Relaxed structures from a DFT study of interstitial Ar in MgZn3Se4 (P-43m)

They can include metastable forms and reference structures, such as a clean host or a free molecule. Learned potentials proposed many of the starting structures, and made any amorphous part.

A periodic cell (ArMg6Se24Zn18), relaxed in r2SCAN with forces of up to 0.11 eV/Å left:
49
Lattice="-5.7376 -5.7376 5.7376 -5.7376 5.7376 5.7376 -5.7376 0 -11.4751" pbc="T T T"
Se -7.245 1.434 -7.24
Zn -8.736 -2.786 -5.844
Mg -5.765 0.015 -5.754
Zn -8.646 2.796 -5.768
Se -10.143 -4.28 -4.285
Se -7.246 -1.37 -4.265
Se -10.047 1.442 -4.288
Zn -11.557 -2.888 -2.892
Zn -8.644 0.027 -2.859
Zn -2.848 0.002 -2.903
Zn -5.741 2.777 -2.872
Zn -11.509 2.86 -2.942
Zn -5.663 -2.787 -2.781
Se -12.99 1.459 -1.643
Se -10.008 -1.53 -1.516
Se -7.216 1.439 -1.454
Se -7.228 -4.285 -1.378
Se -4.222 -1.418 -1.436
Se -10.076 4.178 -1.415
Mg -11.435 -0.081 -0.074
Zn -8.622 -2.88 0.022
Mg -5.754 -0.005 0.014
Zn -8.555 2.85 0.024
Ar -12.858 1.347 1.344
Se -1.482 -1.459 1.429
Se -4.284 1.481 1.441
Se -10.005 -4.303 1.452
Se -12.973 -1.656 1.468
Se -7.217 -1.48 1.454
Se -9.867 1.452 1.492
Se -7.186 4.267 1.474
Zn -5.761 -2.891 2.812
Zn -2.88 0.003 2.802
Zn -8.561 -0.029 2.893
Zn -5.735 2.861 2.869
Zn -14.465 -0.127 2.95
Se -7.213 -4.262 4.228
Se -10.026 -1.494 4.227
Se -4.337 -1.423 4.178
Se -4.263 4.257 4.245
Se -7.199 1.473 4.277
Zn -8.634 -2.88 5.685
Mg -11.467 -0.034 5.724
Mg -5.771 -0.017 5.735
Zn -8.598 2.857 5.734
Mg -5.769 5.718 5.676
Se -7.246 -1.497 7.159
Se -10.03 1.469 7.158
Zn -8.645 -0.023 8.52

A periodic cell (ArMg6Se24Zn18, charge +2), relaxed in r2SCAN with forces of up to 0.17 eV/Å left:
49
Lattice="-5.7376 -5.7376 5.7376 -5.7376 5.7376 5.7376 -5.7376 0 -11.4751" pbc="T T T"
Se -7.26 1.451 -7.228
Zn -8.65 -2.788 -5.788
Zn -8.813 2.516 -5.745
Mg -5.837 0.114 -5.642
Se -10.063 -4.177 -4.28
Se -7.28 -1.433 -4.281
Se -10.267 1.372 -4.228
Se -7.377 3.028 -3.179
Zn -8.875 -0.228 -2.968
Zn -11.619 3.072 -3.012
Zn -11.596 -2.842 -2.887
Zn -5.772 -2.766 -2.91
Zn -2.69 -0.043 -2.864
Se -4.258 -1.399 -1.559
Se -13.021 1.663 -1.63
Se -7.156 -4.223 -1.512
Se -7.623 1.414 -1.482
Se -10.136 -1.561 -1.382
Se -15.641 -1.47 -1.382
Se -10.165 4.33 -1.405
Mg -10.922 0.7 -0.672
Mg -5.665 0.126 -0.135
Zn -8.473 -2.793 -0.029
Zn -8.697 3.061 0.151
Ar -12.94 -0.407 0.84
Se -7.136 -1.329 1.347
Se -1.541 -1.33 1.327
Se -9.749 -4.369 1.353
Se -4.261 1.542 1.403
Se -7.074 4.285 1.423
Se -10.027 1.543 1.497
Zn -10.767 -2.779 2.728
Zn -5.701 -2.802 2.754
Zn -2.934 0.019 2.804
Zn -8.468 0.118 2.787
Zn -5.63 2.931 2.881
Zn -14.737 0.365 3.245
Se -7.131 -4.194 4.191
Se -4.309 -1.417 4.217
Se -7.183 1.596 4.213
Se -9.769 -1.346 4.274
Mg -5.882 -0.03 5.629
Mg -5.707 -5.678 5.665
Zn -8.5 -2.879 5.735
Mg -11.422 0.015 5.653
Zn -8.648 2.908 5.685
Se -10.002 1.491 7.146
Se -7.236 -1.435 7.215
Zn -8.632 0.02 8.577

A periodic cell (ArMg6Se24Zn18, charge +4), relaxed in r2SCAN with forces of up to 0.23 eV/Å left:
49
Lattice="-5.7376 -5.7376 5.7376 -5.7376 5.7376 5.7376 -5.7376 0 -11.4751" pbc="T T T"
Se -7.219 1.46 -7.233
Zn -8.535 2.863 -5.807
Mg -5.864 0.116 -5.595
Zn -8.969 -2.457 -5.362
Se -9.712 1.089 -4.489
Se -10.049 -4.258 -4.257
Se -7.081 -1.606 -4.211
Se -4.325 1.476 -4.192
Zn -10.368 2.531 -2.919
Zn -11.52 -2.899 -2.832
Zn -8.44 -0.203 -2.759
Zn -2.993 -0.038 -2.814
Zn -5.753 2.808 -2.733
Se -12.314 3.721 -2.215
Se -10 -1.553 -1.48
Se -7.236 -4.294 -1.377
Se -7.252 1.405 -1.403
Se -9.973 4.409 -1.433
Se -4.289 -1.505 -1.341
Ar -13.13 0.795 -1.073
Zn -8.637 -2.918 0.074
Mg -5.809 -0.076 0.1
Zn -8.511 2.642 0.225
Mg -11.165 -0.465 0.408
Se -7.268 -1.529 1.549
Se -1.664 -1.25 1.471
Se -4.449 1.565 1.461
Se -7.334 4.298 1.489
Se -13.042 -1.58 1.595
Se -10.053 1.411 1.564
Zn -14.216 0.188 2.758
Zn -5.879 -2.96 2.937
Zn -3.13 0.255 2.926
Zn -5.937 2.851 2.892
Zn -8.644 -0.081 2.952
Zn -11.429 2.764 3.042
Se -4.31 -1.499 4.226
Se -7.313 -4.348 4.315
Se -10.067 -1.486 4.334
Se -7.292 1.438 4.313
Se -4.395 4.132 4.34
Mg -5.693 -5.664 5.672
Zn -8.675 -2.919 5.727
Mg -5.868 -0.066 5.692
Mg -11.517 -0.029 5.792
Zn -8.726 2.699 5.756
Se -7.224 -1.562 7.198
Se -10.051 1.42 7.326
Zn -9.048 -0.515 8.267

A periodic cell (ArMg6Se24Zn18, charge -2), relaxed in r2SCAN with forces of up to 0.11 eV/Å left:
49
Lattice="-5.7376 -5.7376 5.7376 -5.7376 5.7376 5.7376 -5.7376 0 -11.4751" pbc="T T T"
Se -7.208 -1.491 -9.912
Se -7.298 1.294 -7.115
Zn -8.453 2.987 -5.791
Mg -5.78 0.034 -5.484
Mg -11.383 0.031 -5.338
Zn -9.88 -2.213 -5.018
Se -9.769 1.716 -4.3
Se -10.175 -4.501 -4.185
Zn -9.105 -0.639 -3.471
Se -6.709 -0.89 -3.352
Zn -11.297 2.966 -2.891
Zn -2.881 -0.041 -2.813
Zn -11.594 -3.065 -2.744
Se -12.317 0.866 -2.283
Se -10.043 -1.736 -1.371
Se -7.294 1.734 -1.418
Se -4.065 -1.555 -1.308
Se -10.053 4.367 -1.303
Mg -5.853 0.003 -0.337
Mg -11.328 0.018 -0.119
Zn -8.539 -2.964 0.016
Zn -8.547 3.009 0.109
Ar -13.081 2.606 0.156
Se -7.186 -1.43 1.343
Se -12.851 -1.316 1.429
Se -4.368 1.342 1.378
Se -9.939 1.481 1.494
Se -9.925 -4.218 1.559
Se -7.127 4.292 1.601
Zn -5.805 -2.882 2.744
Zn -11.499 -2.817 2.908
Zn -2.99 -0.063 2.865
Zn -14.334 -0.044 2.925
Zn -8.501 -0.003 2.871
Zn -5.69 2.747 2.898
Zn -11.327 2.834 3.006
Se -4.498 -1.457 4.144
Se -7.171 -4.317 4.222
Se -9.924 -1.465 4.248
Se -4.247 4.242 4.232
Se -12.874 1.384 4.29
Se -7.097 1.371 4.386
Zn -8.665 -3.035 5.67
Mg -5.805 5.616 5.698
Mg -11.423 -0.091 5.752
Zn -8.463 2.771 5.837
Se -7.283 -1.76 7.137
Se -9.998 1.421 7.195
Zn -8.627 -0.123 8.498

A periodic cell (ArMg6Se24Zn18, charge -4), relaxed in r2SCAN with forces of up to 0.10 eV/Å left:
49
Lattice="-5.7376 -5.7376 5.7376 -5.7376 5.7376 5.7376 -5.7376 0 -11.4751" pbc="T T T"
Zn -8.614 -0.105 -8.588
Se -7.157 1.326 -7.382
Zn -8.51 2.71 -6.001
Mg -11.334 5.611 -5.768
Mg -5.709 -0.025 -5.743
Zn -9.421 -2.433 -4.886
Se -9.986 1.502 -4.451
Se -7.207 -1.402 -4.252
Se -12.896 4.266 -4.31
Zn -10.992 -1.711 -3.316
Zn -11.436 2.758 -2.956
Zn -8.574 0.164 -2.914
Zn -2.849 -0.107 -2.842
Zn -6.571 -2.438 -2.048
Ar -9.751 -3.88 -1.719
Se -13.009 1.643 -1.607
Se -7.049 1.498 -1.483
Se -9.982 4.126 -1.489
Se -4.204 -1.546 -1.444
Se -10.243 -0.667 -1.252
Zn -8.177 -1.721 -0.504
Mg -5.766 -0.173 -0.032
Zn -8.538 2.752 -0.018
Mg -11.978 0.483 0.447
Se -15.034 0.86 0.927
Se -12.742 -1.868 1.272
Se -9.805 -4.412 1.444
Se -4.262 1.334 1.406
Se -7.135 4.225 1.449
Se -9.948 1.662 1.52
Se -7.241 -1.288 1.735
Zn -14.188 -0.527 2.735
Zn -11.228 -3.046 2.784
Zn -5.722 2.744 2.781
Zn -5.806 -2.873 2.879
Zn -8.747 0.172 2.946
Se -12.404 0.857 3.622
Se -4.265 4.145 4.116
Se -4.282 -1.56 4.228
Se -7.119 -4.376 4.315
Se -9.895 -1.601 4.279
Se -7.166 1.481 4.333
Zn -8.557 -2.993 5.746
Mg -11.434 -0.111 5.658
Mg -5.727 -0.129 5.713
Zn -8.574 2.862 5.775
Se -10.131 1.504 7.142
Se -7.474 -1.313 7.152
Zn -8.688 0.148 8.664

A periodic cell (ArMg6Se24Zn18, charge -3, atomic moments summing to 0.5 μB), relaxed in r2SCAN with forces of up to 0.13 eV/Å left:
49
Lattice="-5.7376 -5.7376 5.7376 -5.7376 5.7376 5.7376 -5.7376 0 -11.4751" pbc="T T T"
Se -7.288 1.311 -7.133
Zn -8.443 2.978 -5.786
Mg -5.808 0.049 -5.454
Mg -11.37 0.013 -5.351
Zn -10.053 -2.283 -5.036
Se -9.771 1.704 -4.296
Se -12.895 4.247 -4.196
Se -10.102 -4.553 -4.122
Zn -9.104 -0.71 -3.552
Se -6.69 -0.875 -3.285
Zn -11.304 2.928 -2.869
Zn -11.573 -3.056 -2.789
Zn -2.865 -0.042 -2.807
Se -12.391 0.87 -2.257
Se -10.033 -1.718 -1.391
Se -7.308 1.783 -1.414
Se -4.035 -1.563 -1.296
Se -10.113 4.313 -1.228
Mg -5.878 -0.004 -0.423
Mg -11.337 0.017 -0.14
Zn -8.539 -2.94 0.003
Ar -13.095 2.649 0.196
Zn -8.569 3.002 0.154
Se -7.193 -1.397 1.317
Se -4.392 1.357 1.318
Se -12.818 -1.355 1.408
Se -9.951 1.461 1.511
Se -9.906 -4.218 1.555
Se -7.111 4.288 1.608
Zn -5.795 -2.801 2.756
Zn -2.975 -0.038 2.798
Zn -11.485 -2.814 2.893
Zn -8.496 -0.004 2.872
Zn -5.672 2.737 2.899
Zn -14.32 -0.144 2.99
Zn -11.316 2.826 3.031
Se -4.436 -1.418 4.134
Se -7.153 -4.298 4.209
Se -9.931 -1.453 4.237
Se -12.858 1.385 4.322
Se -4.259 4.233 4.253
Se -7.091 1.363 4.389
Zn -8.674 -3.026 5.643
Mg -5.762 5.673 5.715
Mg -11.4 -0.078 5.774
Zn -8.432 2.774 5.857
Se -7.323 -1.734 7.123
Se -10.014 1.47 7.208
Zn -8.683 -0.155 8.452

A periodic cell (ArMg6Se24Zn18, charge -1, atomic moments summing to 0.5 μB), relaxed in r2SCAN with forces of up to 0.11 eV/Å left:
49
Lattice="-5.7376 -5.7376 5.7376 -5.7376 5.7376 5.7376 -5.7376 0 -11.4751" pbc="T T T"
Mg -5.763 -0.015 -11.445
Se -7.236 -1.444 -9.949
Zn -8.668 -0.011 -8.517
Se -7.18 1.469 -7.219
Se -10.068 -1.41 -7.113
Zn -8.409 3.032 -5.843
Mg -5.757 0.019 -5.724
Mg -11.466 -0.003 -5.267
Zn -9.444 -1.99 -4.714
Se -9.704 1.679 -4.396
Se -10.122 -4.374 -4.119
Se -7.101 -1.279 -4.032
Zn -11.324 2.931 -3.018
Zn -11.542 -2.828 -2.886
Zn -2.891 -0.075 -2.87
Zn -8.651 0.127 -2.791
Se -12.229 0.749 -2.559
Se -9.877 -1.595 -1.419
Se -4.246 -1.503 -1.407
Se -7.186 1.535 -1.406
Se -10.008 4.238 -1.394
Mg -11.363 0.013 -0.206
Mg -5.797 -0.061 0.007
Ar -13.211 1.872 0.028
Zn -8.538 -2.952 0.065
Zn -8.587 2.869 0.078
Se -12.83 -1.34 1.43
Se -9.999 -4.301 1.497
Se -7.216 -1.5 1.531
Se -9.988 1.438 1.492
Se -4.37 1.375 1.514
Se -7.177 4.22 1.539
Zn -11.491 -2.855 2.832
Zn -14.35 -0.044 2.921
Zn -11.445 2.855 2.927
Zn -5.726 -2.839 2.978
Zn -8.571 -0.004 2.951
Zn -5.749 2.792 2.987
Se -7.219 -4.363 4.226
Se -10.029 -1.505 4.264
Se -12.897 1.403 4.302
Se -7.161 1.392 4.439
Zn -8.762 -3.112 5.63
Mg -11.45 -0.051 5.795
Zn -8.574 2.849 5.802
Se -7.405 -1.776 7.038
Se -10.044 1.494 7.238
Zn -8.663 -0.146 8.417
Se -10.003 -1.435 10.001

A periodic cell (ArMg6Se24Zn18, charge +1, atomic moments summing to 0.7 μB), relaxed in r2SCAN with forces of up to 0.10 eV/Å left:
49
Lattice="-5.7376 -5.7376 5.7376 -5.7376 5.7376 5.7376 -5.7376 0 -11.4751" pbc="T T T"
Se -7.237 1.456 -7.216
Zn -8.664 -2.843 -5.787
Mg -5.84 0.029 -5.672
Zn -8.72 2.703 -5.748
Se -7.256 -1.511 -4.268
Se -10.013 -4.267 -4.225
Se -10.153 1.351 -4.233
Se -7.66 3.608 -3.708
Zn -11.59 3.03 -3.111
Zn -11.513 -2.847 -2.863
Zn -8.654 -0.138 -2.878
Zn -2.852 0.005 -2.875
Zn -5.578 2.756 -2.791
Se -13.037 1.679 -1.738
Se -7.252 -4.279 -1.509
Se -4.289 -1.447 -1.514
Se -15.686 -1.449 -1.428
Se -10.113 -1.432 -1.394
Se -7.284 1.405 -1.427
Se -10.194 4.16 -1.33
Mg -10.74 0.987 -0.839
Zn -8.601 -2.837 -0.024
Mg -5.714 -0.013 0.009
Zn -8.437 3.013 0.084
Ar -12.577 0.255 0.916
Se -1.535 -1.316 1.314
Se -9.978 -4.289 1.43
Se -7.197 -1.475 1.428
Se -4.29 1.505 1.444
Se -9.825 1.609 1.476
Se -7.08 4.381 1.496
Zn -5.732 -2.862 2.819
Zn -8.541 -0.001 2.819
Zn -2.914 0.023 2.842
Zn -11.467 2.868 2.842
Zn -5.688 2.901 2.89
Zn -14.571 -0.067 3.091
Se -7.213 -4.224 4.219
Se -9.98 -1.436 4.229
Se -4.311 -1.444 4.233
Se -7.201 1.508 4.235
Mg -5.709 -5.642 5.67
Zn -8.614 -2.874 5.709
Mg -5.84 -0.044 5.683
Mg -11.438 0.071 5.673
Zn -8.622 2.891 5.678
Se -7.236 -1.503 7.188
Se -9.994 1.501 7.16
Zn -8.611 -0.015 8.54

A periodic cell (ArMg6Se24Zn18, charge +3, atomic moments summing to 0.7 μB), relaxed in r2SCAN with forces of up to 0.22 eV/Å left:
49
Lattice="-5.7376 -5.7376 5.7376 -5.7376 5.7376 5.7376 -5.7376 0 -11.4751" pbc="T T T"
Se -7.241 1.451 -7.228
Se -10.115 4.153 -7.056
Mg -5.792 -0.066 -5.812
Zn -8.496 2.856 -5.747
Zn -9.014 -2.52 -5.345
Se -9.75 1.194 -4.393
Se -7.12 -1.589 -4.273
Se -4.358 1.412 -4.286
Se -10.034 -4.339 -4.192
Zn -2.982 -0.013 -2.866
Zn -10.462 2.758 -2.917
Zn -11.517 -2.918 -2.823
Zn -8.423 -0.157 -2.783
Zn -5.731 2.756 -2.779
Se -12.587 3.63 -2.412
Se -9.968 -1.557 -1.505
Se -7.165 -4.26 -1.402
Se -4.324 -1.486 -1.432
Se -7.181 1.371 -1.397
Se -9.693 4.317 -1.297
Ar -13.06 0.782 -1.043
Zn -8.632 -2.955 0.049
Mg -5.78 -0.101 0.107
Zn -8.431 2.727 0.169
Mg -11.084 -0.436 0.393
Se -1.893 -1.212 1.35
Se -7.28 -1.542 1.534
Se -9.967 1.444 1.534
Se -4.475 1.582 1.49
Se -12.952 -1.563 1.575
Se -7.238 4.303 1.561
Zn -8.627 -0.072 2.948
Zn -14.191 0.075 2.889
Zn -11.441 2.786 2.933
Zn -5.894 -2.943 2.952
Zn -3.203 0.252 2.989
Zn -5.907 2.863 2.979
Se -7.328 -4.337 4.32
Se -10.061 -1.5 4.306
Se -4.412 -1.477 4.306
Se -7.299 1.435 4.348
Mg -5.761 -5.679 5.735
Zn -8.691 -2.912 5.74
Zn -8.794 2.728 5.7
Mg -11.502 -0.034 5.784
Mg -5.878 -0.003 5.803
Se -7.25 -1.559 7.236
Se -10.056 1.429 7.337
Zn -9.066 -0.498 8.322

A periodic cell (ArMg6Se24Zn18, charge +2), relaxed in r2SCAN with forces of up to 0.16 eV/Å left:
49
Lattice="-5.7376 -5.7376 5.7376 -5.7376 5.7376 5.7376 -5.7376 0 -11.4751" pbc="T T T"
Zn -8.449 -0.018 -8.713
Se -7.139 1.462 -7.285
Se -9.774 -1.494 -7.237
Mg -5.798 -0.073 -5.771
Mg -11.31 -0.009 -5.843
Zn -8.573 2.826 -5.839
Zn -8.491 -2.95 -5.732
Se -10 -4.288 -4.347
Se -7.255 -1.46 -4.263
Se -4.342 1.405 -4.27
Se -9.939 1.474 -4.318
Zn -11.488 -2.877 -3.006
Zn -14.155 -0.01 -2.966
Zn -2.912 -0.055 -2.873
Zn -8.649 -0.026 -2.905
Zn -5.906 2.744 -2.887
Zn -11.4 2.861 -2.941
Zn -5.858 -2.75 -2.793
Se -12.869 1.486 -1.558
Se -10.086 -1.469 -1.531
Se -15.579 -1.336 -1.508
Se -10.012 4.269 -1.507
Se -4.411 -1.347 -1.365
Se -7.299 1.376 -1.409
Zn -9.155 -3.399 -0.531
Mg -11.55 -0.019 -0.03
Zn -8.645 2.869 -0.037
Mg -5.752 0.28 0.239
Ar -7.022 -2.291 0.928
Se -12.945 -1.553 1.406
Se -10.229 1.618 1.419
Se -4.027 1.604 1.439
Se -7.266 4.219 1.497
Zn -14.394 -0.118 2.711
Zn -5.452 3.108 2.732
Zn -9.336 -0.007 2.837
Se -6.99 -0.037 2.825
Zn -5.212 -3.262 3.197
Se -7.171 -4.252 4.148
Se -13.008 1.345 4.126
Se -10.216 -1.604 4.306
Se -6.865 1.805 4.329
Zn -8.473 -2.777 5.607
Mg -11.627 -0.047 5.743
Zn -8.739 2.958 5.717
Se -7.093 -1.42 7.049
Se -9.933 1.344 7.085
Se -7.15 4.203 7.08
Mg -11.465 -0.001 11.396

A periodic cell (ArMg6Se24Zn18, charge +2), relaxed in r2SCAN with forces of up to 0.16 eV/Å left:
49
Lattice="-5.7376 -5.7376 5.7376 -5.7376 5.7376 5.7376 -5.7376 0 -11.4751" pbc="T T T"
Mg -5.754 0.045 -11.344
Se -7.332 1.469 -7.162
Se -10.129 4.174 -7.037
Mg -5.822 -0.023 -5.753
Zn -8.712 -2.76 -5.59
Zn -8.682 2.807 -5.593
Se -10.06 -4.204 -4.165
Se -7.266 -1.408 -4.197
Se -10.104 1.442 -4.166
Zn -2.923 0.025 -3.081
Zn -5.834 2.822 -2.986
Zn -5.791 -2.84 -2.875
Zn -8.663 0.007 -2.802
Zn -11.509 2.9 -2.84
Zn -11.492 -2.918 -2.652
Zn -14.389 0.033 -2.164
Se -4.275 -1.366 -1.576
Se -7.243 1.497 -1.491
Se -10.05 4.32 -1.484
Se -10.054 -1.441 -1.404
Se -12.944 1.631 -1.259
Zn -8.616 2.926 -0.073
Zn -8.606 -2.894 -0.034
Mg -5.766 0.045 -0.049
Mg -11.494 0.023 0.093
Ar -4.691 -3.389 1.28
Se -10.063 -4.255 1.357
Se -7.308 -1.356 1.414
Se -4.267 1.485 1.38
Se -10.049 1.6 1.428
Se -7.166 4.32 1.372
Se -1.539 -1.474 1.483
Se -13.032 -1.434 1.479
Zn -8.714 0.115 2.747
Zn -5.68 2.94 2.708
Zn -2.938 0.048 2.828
Zn -14.322 0.051 2.957
Zn -6.26 -2.35 3.319
Se -9.975 -1.573 4.03
Se -7.145 -4.412 4.121
Se -7.136 1.512 4.058
Se -4.304 -1.379 4.3
Se -12.822 1.45 4.354
Zn -8.177 3.288 5.224
Zn -8.708 -3.106 5.439
Mg -11.268 -0.204 5.647
Mg -5.806 0.131 5.738
Se -7.112 -1.803 6.869
Se -8.611 0.036 6.965

A periodic cell (ArMg6Se24Zn18, charge +1, atomic moments summing to 0.7 μB), relaxed in r2SCAN with forces of up to 0.20 eV/Å left:
49
Lattice="-5.7376 -5.7376 5.7376 -5.7376 5.7376 5.7376 -5.7376 0 -11.4751" pbc="T T T"
Zn -8.566 -0.043 -8.602
Se -7.182 1.451 -7.225
Se -9.977 4.212 -7.219
Zn -8.625 -2.814 -5.778
Mg -5.731 -0.018 -5.755
Mg -11.394 0.025 -5.681
Zn -8.531 2.864 -5.749
Mg -11.425 5.681 -5.743
Se -9.982 -4.236 -4.35
Se -12.859 -1.528 -4.29
Se -7.339 -1.331 -4.257
Se -9.982 1.541 -4.253
Se -4.268 1.418 -4.245
Zn -11.424 -2.917 -2.867
Zn -2.834 -0.025 -2.863
Zn -5.727 2.8 -2.85
Zn -11.514 2.924 -2.924
Zn -8.714 0.094 -2.767
Zn -5.903 -2.669 -2.653
Se -10.021 4.442 -1.679
Se -13.077 1.527 -1.634
Se -7.219 -4.296 -1.472
Se -10.035 -1.473 -1.432
Se -4.241 -1.448 -1.421
Se -7.256 1.493 -1.375
Zn -8.647 3.132 -0.153
Mg -11.657 0.121 -0.15
Zn -8.612 -2.937 0.03
Mg -5.723 -0.003 0.054
Se -10.76 2.399 0.958
Ar -9.4 0.034 1.433
Se -6.925 -1.767 1.483
Se -12.852 -1.456 1.453
Se -4.237 1.417 1.509
Se -7.203 4.239 1.473
Zn -14.289 0.071 2.711
Zn -5.698 2.822 2.847
Zn -5.506 -3.115 2.925
Zn -7.926 -0.714 3.416
Se -4.278 -1.459 4.246
Se -7.15 -4.335 4.278
Se -7.174 1.408 4.257
Se -9.951 -1.624 4.357
Mg -11.472 -0.061 5.698
Zn -8.622 2.796 5.736
Zn -8.528 -3 5.823
Se -9.933 1.308 7.134
Se -7.237 4.256 7.136
Zn -8.581 -0.133 8.54

A periodic cell (ArMg6Se24Zn18, charge +1, atomic moments summing to 0.7 μB), relaxed in r2SCAN with forces of up to 0.11 eV/Å left:
49
Lattice="-5.7376 -5.7376 5.7376 -5.7376 5.7376 5.7376 -5.7376 0 -11.4751" pbc="T T T"
Se -7.018 1.454 -7.345
Ar -9.898 1.607 -6.191
Mg -11.452 -5.723 -5.736
Zn -8.621 -2.813 -5.713
Mg -5.709 0.014 -5.707
Se -9.946 -4.28 -4.31
Se -7.215 -1.436 -4.251
Se -12.905 4.229 -4.299
Se -10.519 0.942 -3.523
Zn -11.335 -2.851 -2.96
Zn -5.703 2.82 -2.888
Zn -2.844 -0.024 -2.843
Zn -11.563 2.972 -2.71
Zn -8.51 -0.134 -2.649
Se -4.281 -1.453 -1.486
Se -9.978 4.293 -1.451
Se -13.006 1.451 -1.392
Se -7.177 1.479 -1.443
Se -9.994 -1.592 -1.332
Zn -13.757 -2.285 -0.646
Mg -11.425 0.027 0.04
Mg -5.747 -0.032 0.022
Zn -8.594 2.866 0.003
Zn -8.539 -2.977 0.073
Se -9.979 -4.314 1.504
Se -12.935 -1.496 1.453
Se -7.217 -1.485 1.485
Se -4.283 1.422 1.488
Se -9.99 1.497 1.472
Se -7.207 4.273 1.46
Zn -2.835 -0.045 2.819
Zn -5.765 2.858 2.82
Zn -5.741 -2.882 2.863
Zn -14.339 0.004 2.855
Zn -8.635 -0.022 2.854
Zn -11.472 2.868 2.864
Se -12.924 1.442 4.243
Se -7.192 -4.285 4.27
Se -10.017 -1.498 4.251
Se -4.271 -1.496 4.256
Se -7.244 1.443 4.251
Zn -8.668 -2.956 5.699
Mg -11.465 -0.023 5.718
Zn -8.613 2.888 5.669
Mg -5.929 -0.191 5.76
Se -10.027 1.536 7.119
Se -7.32 -1.6 7.238
Zn -8.592 0.145 8.457
Se -10 -1.281 9.832

A periodic cell (ArMg6Se24Zn18), relaxed in r2SCAN:
49
Lattice="-5.7376 -5.7376 5.7376 -5.7376 5.7376 5.7376 -5.7376 0 -11.4751" pbc="T T T"
Se -7.147 -1.392 -9.926
Zn -8.562 0.002 -8.526
Se -7.134 1.499 -7.227
Se -9.679 -1.582 -7.025
Zn -8.634 2.816 -5.802
Mg -5.803 -0.09 -5.742
Zn -8.401 -3.017 -5.629
Se -10.044 1.391 -4.404
Se -10 -4.326 -4.303
Se -7.147 -1.523 -4.166
Zn -11.611 -2.871 -3.112
Zn -8.641 -0.001 -2.942
Zn -2.872 -0.016 -2.862
Zn -11.442 2.787 -2.942
Zn -5.778 2.846 -2.87
Se -10.181 -1.516 -1.669
Se -15.686 -1.413 -1.499
Se -12.848 1.384 -1.493
Se -10.036 4.208 -1.485
Se -4.348 -1.324 -1.381
Se -7.21 1.432 -1.439
Zn -9.213 -3.499 -0.684
Ar -7.441 -1.719 -0.075
Mg -11.441 -0.074 0.02
Zn -8.608 2.861 -0.01
Mg -5.657 0.202 0.274
Se -10.037 -4.308 1.423
Se -12.948 -1.57 1.401
Se -9.991 1.45 1.484
Se -7.238 4.271 1.469
Se -4.091 1.657 1.561
Se -6.48 -0.736 2.581
Zn -14.405 -0.184 2.736
Zn -11.407 2.856 2.94
Zn -5.74 2.935 2.91
Zn -5.565 -2.895 3.074
Zn -8.624 0.18 3.081
Se -12.962 1.243 4.101
Se -10.056 -1.456 4.239
Se -7.22 -4.269 4.255
Se -7.322 1.83 4.434
Mg -5.762 -0.005 5.28
Zn -8.567 -2.777 5.674
Mg -5.744 5.724 5.69
Mg -11.493 -0.015 5.769
Zn -8.691 3.115 5.897
Se -7.161 -1.332 7.013
Se -10.038 1.515 7.206
Zn -8.562 0.017 8.529

A periodic cell (ArMg6Se24Zn18, charge -1, atomic moments summing to 0.5 μB), relaxed in r2SCAN with forces of up to 0.11 eV/Å left:
49
Lattice="-5.7376 -5.7376 5.7376 -5.7376 5.7376 5.7376 -5.7376 0 -11.4751" pbc="T T T"
Zn -8.562 -0.007 -8.55
Se -7.105 1.329 -7.107
Zn -8.587 -2.784 -5.75
Mg -5.653 -0.418 -5.683
Zn -8.53 2.804 -5.749
Se -9.998 -4.195 -4.348
Se -4.293 1.359 -4.33
Se -10.111 1.508 -4.347
Se -12.865 -1.565 -4.192
Se -7.509 -1.266 -4.153
Zn -2.859 -0.012 -2.886
Zn -5.749 2.756 -2.899
Zn -11.484 2.95 -2.941
Zn -11.435 -2.949 -2.751
Zn -5.886 -2.614 -2.829
Zn -8.862 0.127 -2.783
Se -9.883 4.447 -1.813
Se -13.03 1.537 -1.604
Se -15.668 -1.504 -1.473
Se -10.068 -1.447 -1.354
Se -4.277 -1.403 -1.45
Se -7.277 1.455 -1.438
Zn -8.551 3.103 -0.169
Zn -8.597 -2.962 -0.025
Mg -17.141 -0.046 -0.009
Mg -5.756 0.011 0.049
Mg -11.506 0.262 -0.049
Se -10.687 2.592 0.771
Se -7.006 -1.737 1.392
Se -12.824 -1.463 1.366
Se -1.496 -1.417 1.424
Se -7.161 4.312 1.449
Se -4.258 1.409 1.551
Ar -9.627 -0.02 1.838
Zn -14.21 0.11 2.615
Zn -5.561 -3.032 2.856
Zn -5.718 2.882 2.875
Zn -7.721 -1.037 3.72
Se -4.254 -1.474 4.24
Se -12.884 1.467 4.182
Se -7.246 1.526 4.194
Se -7.141 -4.348 4.258
Se -10.054 -1.766 4.427
Mg -11.429 -0.034 5.657
Mg -5.831 -0.032 5.664
Zn -8.584 2.894 5.692
Zn -8.516 -3.016 5.854
Se -9.909 1.368 7.112
Zn -8.566 -0.068 8.557
